At the hybrid DFT (HSE06) level, interstitial hydrogen in amorphous indium silicon oxide (In:Si = 14:1) (mean value over the sites) (remark: a learned potential made the glass; not checked against measurements; some of its traps are shallow in r2SCAN, and may ionise in a larger cell) shows an energy of a hydroxyl with two nearby trapped electrons relative to the hydride in charge state -1 of -0.47 eV.